Computed values

At the PBEsol+D3(BJ) level, a sheet of rhombohedral InTe (R3m, no. 160) (1 monolayer) shows an electron affinity of 3.95 eV. At the DFT (PBEsol) level, the neutral V_Ga defect in rhombohedral Ga₃AlAsP₃ (R3m, no. 160) (32 atoms per supercell) (remark: doubtful: the moment doesn't fit the electron count, so bands are partly filled on this k-mesh) shows a total magnetic moment per cell of 1.717 μB and a maximum site-projected spin moment of 0.143 μB.